Calculated properties

Task: estimate the DFT-PBE result for Hf2VC3 (#71).
Answer: density of states within about 0.4 eV of the Fermi level 0.345 states/eV per atom

Q: What does MACE-MPA-0 (machine-learned potential) give for Sc3Ga2B4Al3N12 (#143)?
A: The formation energy is -0.9 eV/atom.

Q: What does DFT-PBEsol give for a (010) film of Ti2SiGe (about 7 Å thick (on the ordered crystal's own axes))?
A: The work function is 4.1 eV.

Q: What does PET-OMat-S (machine-learned potential) give for HfZrSn2S8 (#21)?
A: The formation energy is -0.8 eV/atom.

Task: estimate the DFT-PBEsol result for Cd2Zn2S3Te(11-20) surface (#156) (6.1 Å slab).
Answer: mean distance to the nearest neighbour 2.376 Å, distance between the film's outermost nuclei 5.044 Å and shortest distance between two atoms 2.243 Å

Task: estimate the DFT-PBEsol result for Nb4C5 (I4/m).
Answer: density 6.721 g/cm³, mean distance to the nearest neighbour 2.150 Å, lattice constant a 6.987 Å, lattice constant c 4.370 Å and mean distance from C to its 4 nearest neighbours 2.186 Å

Q: What does PET-OMat-S (machine-learned potential) give for WMoSeTe3 (#6) (remark: doubtful: it includes the strain energy of another functional's geometry)?
A: The formation energy is -0.3 eV/atom.

Task: estimate the AM05 result for the neutral copper vacancy in ThCu2Si2 (#139) (relative to the pure elements, supercell of 25 atoms) (remark: doubtful: it includes the strain energy of another functional's geometry).
Answer: formation energy 1.2 eV

Q: What does DFT-PBEsol give for TiNbRu2(110) surface (#123) (4.4 Å slab)?
A: The calculated band gap is 0.0 eV.

Q: What does DFT-PBEsol give for ZrTa2Mo3C6 (#10)?
A: The density of states within about 0.4 eV of the Fermi level is 0.412 states/eV per atom.

Q: What does DFT-PBE give for a silicon-on-aluminum substitution (next to 4 Ag and 8 Al) in AgAl3 (#123) (-1% equibiaxial strain parallel to (001), Si doping level 16.7%)?
A: The lattice constant a is 2.860 Å, the lattice constant c is 8.067 Å, the mean distance from the doped site to its 12 nearest neighbours is 2.861 Å and the change in volume per atom is 0.220 %.

Q: What does PBE+D3(BJ) give for NbW2S5Se (#8)?
A: The calculated band gap is 0.0 eV.